crystal; system; theory; remark; result
wurtzite GaN with 16.7% B on the cation sublattice; (0001) film at -1% biaxial strain, one quasi-random Ga40B8N48 cell, lowest unconstrained path found for polarization reversal in 48 formula units; r2SCAN+rVV10; -; "volume per cation site at the transition state 20.84 Å3; c/a ratio at the saddle point 1.714; computed E_gap (at the transition state) 2.8 eV"
Hf0.5Zr0.5O2:Ga (6.25 cat%) in the monoclinic P21/c phase with compensating V_O on 1.56% of sites; clamped to the polar phase's (111) plane at +2% biaxial strain, in its own lowest orientation, one quasi-random Hf15Zr15Ga2O63 cell; r2SCAN+rVV10; -; "average volume per cation 33.36 Å3; mean of the two in-plane normal stresses (positive in tension) -2.3 GPa"
polar orthorhombic (Pca21) HfO2 with Al on 6.25% of the cation sites and compensating vacancies on 1.56% of the O sites; (001) film at -3% biaxial strain, one quasi-random Hf30Al2O63 cell, uniform polarization reversal through the tetragonal structure; r2SCAN+rVV10; -; "volume per cation site at the transition state 31.47 Å3; computed E_gap (at the transition state) 4.6 eV"
Cr-doped rocksalt AlN with 33.3% of the cation sites substituted; stress-free, one quasi-random Al32Cr16N48 cell; r2SCAN+rVV10; an electronic state is unsure; "average volume per cation 17.04 Å3; net cell spin moment with initial moments aligned parallel 48 Bohr magnetons"
wurtzite Al0.67Sc0.33N with Ti on 2.08% of the cation sites and C on 2.08% of the anion sites; stress-free, one quasi-random Al31Sc16TiCN47 cell, uniform polarization reversal through the layered hexagonal structure; r2SCAN+rVV10; -; "volume per cation site at the transition state 22.09 Å3; c/a ratio at the saddle point 1.289; computed E_gap (at the transition state) 1.7 eV"
t-Hf0.5Zr0.5O2 (P42/nmc); clamped to the polar phase's (001) plane at -3% biaxial strain, in its own lowest orientation, one quasi-random Hf16Zr16O64 cell; r2SCAN+rVV10; -; "average volume per cation 32.59 Å3; mean of the two in-plane normal stresses (positive in tension) -9.1 GPa"
rock salt Ga0.75Sc0.25N with Lu on 12.5% of the cation sites; stress-free, one quasi-random Ga30Sc12Lu6N48 cell; r2SCAN+rVV10; -; average volume per cation 20.84 Å3
Ce-substituted Pca2₁ ZrO2, 12.5% of cation sites; (111) film at 0% biaxial strain, one quasi-random Zr28Ce4O64 cell; r2SCAN+rVV10; -; "average volume per cation 34.90 Å3; d_polar, anion average, referenced to fluorite sites 0.263 Å; mean of the two in-plane normal stresses (positive in tension) 0.3 GPa"
3.12 cat.% Si-doped tetragonal HfO2 (P42/nmc) with 1.56% uncompensated O vacancies per O site; stress-free, one quasi-random Hf31SiO63 cell; r2SCAN+rVV10; -; average volume per cation 32.82 Å3
polar orthorhombic (Pca21) HfO2 with Sm on 6.25% of the cation sites and compensating vacancies on 1.56% of the O sites; stress-free, one quasi-random Hf30Sm2O63 cell, lowest unconstrained path found for polarization reversal in 32 formula units; r2SCAN+rVV10; 4f levels left out; "volume per cation site at the transition state 33.28 Å3; computed E_gap (at the transition state) 4.0 eV"
zinc and titanium co-doped AlN, rocksalt phase, at 8.33% and 8.33% of the cation sites, respectively; stress-free, one quasi-random Al40Zn4Ti4N48 cell; r2SCAN+rVV10; -; average volume per cation 16.98 Å3
Y-doped rocksalt Al0.75Sc0.25N with 4.17% of the cation sites substituted; stress-free, one quasi-random Al34Sc12Y2N48 cell; r2SCAN+rVV10; -; average volume per cation 18.74 Å3
polar orthorhombic (Pca21) ZrO2 with Y on 6.25% of the cation sites and compensating vacancies on 1.56% of the O sites; (111) film at -1% biaxial strain, one quasi-random Zr30Y2O63 cell; r2SCAN+rVV10; -; "average volume per cation 33.90 Å3; d_polar, anion average, referenced to fluorite sites 0.274 Å; mean of the two in-plane normal stresses (positive in tension) -3.5 GPa"
polar orthorhombic (Pca21) HfO2 with Tb on 12.5% of the cation sites and compensating vacancies on 3.12% of the O sites; stress-free, one quasi-random Hf28Tb4O62 cell; r2SCAN+rVV10; -; "average volume per cation 33.99 Å3; d_polar, anion average, referenced to fluorite sites 0.244 Å"
wurtzite GaN with Lu on 8.33% of the cation sites; (0001) film at -3% biaxial strain, one quasi-random Ga44Lu4N48 cell; r2SCAN+rVV10; -; "average volume per cation 22.42 Å3; ratio of the c to the a lattice parameter 1.698; mean wurtzite internal parameter u 0.3696; mean of the two in-plane normal stresses (positive in tension) -13.1 GPa"
antipolar orthorhombic (Pbca) HfO2 with Si on 6.25% of the cation sites; clamped to the polar phase's (111) plane at +1% biaxial strain, in its own lowest orientation, one quasi-random Hf30Si2O64 cell; r2SCAN+rVV10; -; "average volume per cation 33.04 Å3; mean of the two in-plane normal stresses (positive in tension) 4.9 GPa"
Ti-substituted Pca2₁ Hf0.5Zr0.5O2, 3.12% of cation sites; stress-free, one quasi-random Zr16Hf15TiO64 cell, uniform polarization reversal with oxygen crossing the cation planes, through Pbcm; r2SCAN+rVV10; -; "volume per cation site at the transition state 32.54 Å3; computed E_gap (at the transition state) 3.6 eV"
Pca21-phase ZrO2 doped with 12.5% Al and 6.25% Ge (cation-site basis) and containing 3.12% compensating O vacancies (O-site basis); stress-free, one quasi-random Zr26Al4Ge2O62 cell; r2SCAN+rVV10; the polar phase is strongly distorted; "average volume per cation 33.39 Å3; d_polar, anion average, referenced to fluorite sites 0.145 Å"
Pca21-phase ZrO2 doped with 3.12% La and 3.12% Y (cation-site basis) and containing 1.56% compensating O vacancies (O-site basis); stress-free, one quasi-random Zr30LaYO63 cell, uniform polarization reversal with oxygen crossing the cation planes, through Pbcm; r2SCAN+rVV10; -; "volume per cation site at the transition state 33.59 Å3; computed E_gap (at the transition state) 3.8 eV"
cation-codoped polar orthorhombic HfO2 containing Y (3.12% of cation sites) and Ta (3.12% of cation sites); stress-free, one quasi-random Hf30YTaO64 cell, uniform polarization reversal through the tetragonal structure; r2SCAN+rVV10; -; "volume per cation site at the transition state 33.31 Å3; computed E_gap (at the transition state) 4.5 eV"
Hf0.5Zr0.5O2 (polar orthorhombic, No. 29) doped with Gd on 3.12% of cation sites and F on 1.56% of anion sites; stress-free, one quasi-random Zr16Hf15GdO63F cell; r2SCAN+rVV10; -; "average volume per cation 33.76 Å3; d_polar, anion average, referenced to fluorite sites 0.286 Å"
monoclinic (P21/c) Hf0.5Zr0.5O2 with Sr on 3.12% of the cation sites and compensating vacancies on 1.56% of the O sites; clamped to the polar phase's (111) plane at +1% biaxial strain, in its own lowest orientation, one quasi-random Zr16Hf15SrO63 cell; r2SCAN+rVV10; -; "average volume per cation 33.37 Å3; mean of the two in-plane normal stresses (positive in tension) -5.0 GPa"
polar orthorhombic (Pca21) Hf0.5Zr0.5O2 with Al on 12.5% of the cation sites and compensating vacancies on 3.12% of the O sites; (001) film at 0% biaxial strain, one quasi-random Hf14Zr14Al4O62 cell; r2SCAN+rVV10; a more distorted form of the stress-free polar phase is lower; "average volume per cation 32.86 Å3; d_polar, anion average, referenced to fluorite sites 0.193 Å; mean of the two in-plane normal stresses (positive in tension) 0.2 GPa"
Mg-Hf co-doped wurtzite AlN with 8.33% Mg and 8.33% Hf on the cation sites; (0001) film at -2% biaxial strain, one quasi-random Al40Mg4Hf4N48 cell; r2SCAN+rVV10; -; "average volume per cation 21.21 Å3; ratio of the c to the a lattice parameter 1.632; mean wurtzite internal parameter u 0.3795; mean of the two in-plane normal stresses (positive in tension) -8.9 GPa"